Crystal & Space group & System & Method & Volume [Å³ per atom] \\
\hline
tetragonal SrCuSn$_3$ & I4mm, #107 & - & r2SCAN & 25.9 \\
monoclinic HgCd$_2$SSe$_2$ & Cm, #8 & - & HSE06 & 27.9 \\
tetragonal Fr$_2$WOCl$_5$ & I4mm, #107 & ε$_{biax}$ = +1% in the (001) plane & SG4 & 31.5 \\
Al5InAs6 & P-31m & -1% uniaxial strain along [1-100] & PBEsol & 18.8 \\
orthorhombic RhB & Immm, #71 & - & r2SCAN+SOC & 10.7 \\
monoclinic SrAgO$_2$ & C2/m, #12 & - & LDA & 14.6 \\
monoclinic AuGeAs$_2$ & C2/m, #12 & - & TM & 19.4 \\
rhombohedral Hf$_2$CS & R3m, #160 & - & r2SCAN+SOC & 14.8 \\